DFT results

## La2MgCd [No. 123]
r²SCAN results
density: 5.579 g/cc
mean distance to the closest neighbouring atom: 3.415 Å
length of lattice vector a: 3.963 Å
cell length c: 7.857 Å
mean distance between the magnesium site and the 8 closest atoms: 3.436 Å